First-principles data

Crystal, Symmetry, Method, Formation energy [eV per atom]
CaPd2SiAs, I4mm, r2SCAN+rVV10, -0.85